detailed balance with unit sticking on rev-vdW-DF2 gives CH3C(CH2)CH3 adsorbed on Ru/Si-terminated CsCl-type RuSi(110) (remark: this method missed its lab check on binding energies) a lg(k_des/s⁻¹) at T = 200 °C of 9.0, a lg(k_des/s⁻¹) at T = 300 °C of 10.4 and a lg(k_des/s⁻¹) at T = 400 °C of 11.3.
LAK on r2SCAN geometries predicts that an In atom (neighbours O at 2.02, 2.05, 2.09 and 2.14 Å; nearest metal In at 3.14 Å; 2.15 Å from the defect) at an O vacancy (charge +1; the missing O was bonded to 4 In; nearest metals In at 2.2 Å, In at 2.2 Å, In at 2.3 Å, In at 2.3 Å and Ga at 3.8 Å) in amorphous oxide with a metal composition of In:Ga:Zn = 3:1:1 (remark: a learned potential made the glass; it may ionize in a larger cell; this form is never the stable one in HSE06) has a spin-up minus spin-down s-electron count in the atomic PAW sphere of 0.002 electrons, a p contribution to the atom's net spin in its projector augmented-wave (PAW) sphere of 0.000 electrons and a d spin density integrated over the atom's PAW sphere of 0.003 electrons.
PBEsol ΔSCF on r2SCAN+rVV10 geometries predicts that a C atom (in C5H8O2; bonded to H and 2 C) of reacted acetylacetone (enol) (inserted into a surface Ge-Si bond) on Si₀.₅Ge₀.₅(100) surface with OH bound to the Si atom and H to the Ge atom of each dimer, on alternating sides of the row (adsorbed at an areal density of 0.82/nm²) (remark: one random arrangement of the alloy; other products may be lower) has a BE(C 1s) relative to E_vac of the surface prior to adsorption (single-line experimental calibration) of 288.62 eV.
HSE06 on r2SCAN geometries gives the twin lamella three spacings thick on (111) in CdTe in F-43m (both faces together) an electron potential-energy step across the fault, towards the cation face of 0.017 eV.
r2SCAN ΔSCF predicts that the vacancy–N complex (Va_O–N_O) in HZO (HfZrO₄) in Pc (polar orthorhombic phase, Hf and Zr in alternate (001) planes, charge +1, on the O site with 2 Hf at 2.04 to 2.13 Å and 1 Zr at 2.17 Å and the O site with 2 Hf at 2.13 to 2.25 Å and 2 Zr at 2.13 to 2.26 Å, atom: N with 2 Hf at 2.06 to 2.26 Å, 2 Zr at 2.13 to 2.23 Å and 3 O at 2.59 to 2.67 Å, part of the defect) (remark: such values missed their lab check) has a N 1s XPS chemical shift vs. N on the O site (q = -1) of 0.69 eV, an initial-state term of ΔE_B(N 1s) (reference: N on the O site, defect charge -1) of 0.76 eV and a final-state screening term in ΔE_B(N 1s) relative to N_O(q = -1) of -0.07 eV.
B3LYP-D4/C-PCM gives Ge–Ge bond scission by aqueous HF₂⁻ in GeH(GeH₃)(SiH₃)-GeH₃ (SiGe cluster model) (microsolvated by 3 additional H2O, c(etchant) = 1 mol/L, direct path without an adduct) (remark: this method missed its lab check; ωB97M-V's barriers for Ge and SiGe are far above those from measured etch rates) a free energy rise between the two structures that determine the ωB97M-V barrier (25 °C) of 167.8 kJ mol⁻¹.
PBEsol on r2SCAN+rVV10 geometries gives a freestanding anatase-phase (I41/amd) TiO₂ nanosheet with (101) faces and 4 cation layers (2×1 slab, coverage of 2 H₂O per 39 Å² on each face) (remark: not checked against measurements; sensitive to the arrangement of H) an absolute vacuum-level difference between the two surfaces of 0.01 eV.
r2SCAN-D4//ωB97X-D3(BJ) gives gaseous Te(NMe2)⁺ (singlet, cation of: (dimethylamido)tellurium) a singlet–triplet splitting ΔE_ST (triplet minus singlet, no ZPE) of 0.07 eV.
a mean-field microkinetic model on RPBE//rev-vdW-DF2 (worse than guessing on published processes) gives thermal ALD of PtSi on Si-terminated PtSi(011) (b < a < c setting) using sequential PtCl₂(CO)₂, SiH₄ and H₂ pulses (doses: 10 Pa for 2 s then 100 Pa for 10 s then 100 Pa for 10 s, with 5 s purges) (remark: this model missed its lab check; growth from the precursor alone may be false; the model has no sink for the precursor's carbon, so any that stays limits growth; some by-products' volatility is assumed; saturation is unsure, as dense layers rebuild the surface; self-limited growth, off the film's composition) a net Pt GPC at 400 °C of 1.7 atoms/nm² and a net Si GPC at 400 °C of 1.1 atoms/nm².
HSE06 gives vacant O site near the boundary between HfO₂ and GaN(0001) (2.5 Å into amorphous HfO₂ from interface 1 (Ga face, (0001), of GaN), site bonded to 3 Hf) (remark: one site in one model; one charge is only metastable; the defect moves or rebonds away from this site; a lower structure may be missing; this method missed its lab check) a Fermi level position above the GaN VBM where the stable charge state changes between +2 and 0 of 3.32 eV, an E_C − E_t (+2/0, GaN) of -0.11 eV, a +2/0 trap level above the valence band edge of amorphous HfO₂ of 4.25 eV and an energy from the +2/0 transition level up to the amorphous HfO₂ CBM of 1.31 eV.
ωB97M-V//ωB97X-D3(BJ) predicts that gas-phase negative ion formation via e⁻ + CF₃CHF → CF₃CH⁻ + F (parent molecule: 1,2,2,2-tetrafluoroethyl radical) (remark: not checked against measurements) has a thermochemical onset at 0 K of 3.18 eV.
r2SCAN ΔSCF on r2SCAN+rVV10 geometries gives a C atom (bonded to 2 H, O and C; one of 4 alike) of intact adsorbed Si(OEt)4 on NiAl(110) (clean surface) (adsorbed at an areal density of 1.08/nm²) (remark: not checked against measurements; partly dissociated, with a bond stretched by over 18%) an initial-state part of the C 1s shift (relative to C bonded to 2 H, O and C in gaseous Si(OEt)4, after adding the adsorbate-free surface's work function) of 1.32 eV.